First-principles data

| formula | symmetry | case | theory | result |
|---|---|---|---|---|
| CsKS | F-43m | - | DFT-PBEsol | lowest q = 0 optical phonon frequency ν<sub>opt</sub> (minus sign if imaginary) 88.56 1/cm; average high-frequency dielectric constant 3.420 |
| ZnCdSn2O6 | Cm | - | SevenNet-l3i5 (machine-learned potential) | lowest q = 0 optical phonon frequency ν<sub>opt</sub> (minus sign if imaginary) 65.41 1/cm |
| ordered Mg<sub>0.5</sub>Zn<sub>0.5</sub>O | R-3m | +1.5% biaxial (0001) strain at constant perpendicular cell length | DFT-PBE | lowest q = 0 optical phonon frequency ν<sub>opt</sub> (minus sign if imaginary) 137.3 1/cm |
| BiTeF | P6<sub>3</sub>mc | - | r2SCAN+D3(BJ) | lowest q = 0 optical phonon frequency ν<sub>opt</sub> (minus sign if imaginary) 10.43 1/cm |